[r2SCAN+rVV10] amorphous Si4O5N2, one CO molecule, at one cell's bottleneck, in a ring of 6 Si, 1 N and 5 O atoms, centred 1.98 Å from the nearest atom of the undisturbed glass, closest contact C to O 2.39 Å (remark: a learned potential made the glass; for the intact gas, which may also react with the glass): length of the hop over the barrier = 7.4 Å, largest net move of an atom of the glass in the hop over the barrier = 0.2 Å, barrier of that single hop from its shallower side (at coarser settings) = 1.60 eV, barrier of that single hop from its deeper side (at coarser settings) = 1.82 eV
[r2SCAN ΔSCF] a-InGaZnO (In:Ga:Zn = 1:1:4), O atom (neighbours Ga at 1.85 Å (which has 4 O), Zn at 1.96 Å (3 O), Zn at 1.99 Å (3 O), Zn at 1.99 Å (4 O); 2.73 Å from the defect) at an O vacancy holding one H (charge +1; as H on metal; the missing O was bonded to 1 Ga and 3 Zn; nearest metals Ga at 1.7 Å, Zn at 1.9 Å, Zn at 2.5 Å, Zn at 2.6 Å and Zn at 3.2 Å) (remark: not checked against measurements; a learned potential made the glass; includes a lasting rearrangement of the glass; without the cell's charged background, about 0.2 eV higher per unit of positive charge): core-level O 1s binding-energy shift (relative to its element's mean in the defect-free film) = 0.26 eV
[LAK ΔSCF on r2SCAN geometries] monoclinic HfO2(010) between W(110) electrodes with 5.6 more O per nm², W atom (bonded to 1 O at 2.17 Å and 10 W at 2.68 to 3.21 Å; bonded to the added O; 4.4 Å into the electrode from the electrode's outer plane) at interstitial O (3.5 Å into the electrode from the electrode's outer plane) in a stack (remark: atoms' shifts narrowly missed their lab check; one small model of the interface): core-level W 4f7/2 binding energy (from the Fermi level, calibrated to one measured line) = 31.45 eV, core-level W 4f binding-energy shift (relative to the mean line inside the electrode without the defect) = 0.29 eV
[PBEsol ΔSCF on r2SCAN+rVV10 geometries] clean GaN(10-10) slab, N atom (in C2H6N; bonded to 2 C, and to 2 Ga of the surface) of the adsorbed product of the step Hf(NMe2)4 → Hf(NMe2)3* + NMe2*, surface concentration Γ = 1.01 nm⁻² (remark: its lab check passed, but had no case like this; the product may have lower forms): core-level N 1s binding energy (from the vacuum level of the adsorbate-free surface, calibrated to one measured line) = 403.53 eV, core-level N 1s binding-energy shift (relative to the substrate's own line) = 1.45 eV
[LDA on r2SCAN+rVV10 geometries] yttrium substituted on the hafnium site at the 180° domain wall on (100) in ferroelectric Pca2_1 HfO2, tetragonal mode in phase across the wall, in-register polar layers, -1 charge state, defect position (0, 0, 0) in nonpolar parent cell units, one defect every 51 Å² of wall (remark: not checked against measurements; the fixed cell favours places midway through a step; uncorrected for its images' field, which can attract the wall): binding energy to the wall (positive if they attract) = 0.068 eV
[r2SCAN+rVV10 on r2SCAN geometries] Al interstitial in a-Si2N2O, q = 0 e, averaged over the simulation cells (remark: not checked against measurements; a learned potential made the glass; a saddle is unconfirmed; a lower path may be missing; charge or spin leaves the guest in some cells; the guest binds to a flaw of the glass in some cells): barrier to migrate 10 Å from its lowest site = 4.47 eV
[rev-vdW-DF2//r2SCAN+rVV10] Ru(0001) with 8.9 F per nm² on its terrace, etch step *RuF4 + *F → RuF5(g) (the Ru is an adatom, and takes F from the terrace), 1.01 nm² cell (remark: not checked against measurements; the open-shell product is less sure): overall barrier (largest rise from any state to a later one, desorption included) = 3.22 eV
[HSE06+rVV10 on r2SCAN+rVV10 geometries] one Re atom on defect-free freestanding single-layer 1T-SnS2 (remark: not checked against measurements; a trap on the path costs more to leave): barrier to pass through the sheet from where it lands = 1.07 eV
[r²SCAN] a-InGaZnO (In:Ga:Zn = 1:1:2), Zn atom (bonded to 4 O; 3.13 Å from the defect) at an O vacancy (charge +2; the missing O was bonded to 1 In, 1 Ga and 2 Zn; nearest metals Zn at 1.7 Å, In at 2.3 Å, Ga at 2.5 Å, Zn at 3.1 Å and Zn at 3.3 Å) (remark: such values missed their lab check; a learned potential made the glass; includes a lasting rearrangement of the glass): quadrupole coupling C_Q of ⁶⁷Zn = -10.3 MHz, field-gradient asymmetry η = 0.54
[r²SCAN] Ta,N-codoped polar orthorhombic Hf0.5Zr0.5O2 (Pca2₁) with Ta on 6.25% of cation sites and N on 3.12% of anion sites, fully relaxed, single Hf15Zr15Ta2O62N2 SQS (remark: not checked against measurements): Hill bulk modulus = 213 GPa, Hill shear modulus = 112 GPa
[r2SCAN+rVV10] bare CoO(100), reaction Co* + HCOOH(g) → Co(HCOO)* + H* (on O) at a top Co atom (originally bonded to 5 O), 1.42 nm² cell (remark: not checked against measurements): reaction energy of the ligand's uptake = -1.59 eV
[scalar-relativistic CCSD(T)] an isolated pair of neutral He and Fe atoms, lowest electronic state found, relative to the separate atoms (remark: not checked against measurements): interaction energy (0.6 Å apart) = 69.68 eV, interaction energy (0.7 Å apart) = 42.15 eV, interaction energy (0.8 Å apart) = 25.97 eV, interaction energy (0.9 Å apart) = 16.15 eV, interaction energy (1 Å apart) = 10.20 eV, interaction energy (1.1 Å apart) = 6.643 eV